{"compound": "Cu2SO", "space_group": "Fmmm", "method": "MACE-MPA-0 (machine-learned potential)", "remark": "doubtful: the cell and its end members may not have kept one structure", "energy of mixing ΔE_mix (reference states: CuO and CuS, both in space group P42/mmc) [meV/atom]": 71.50}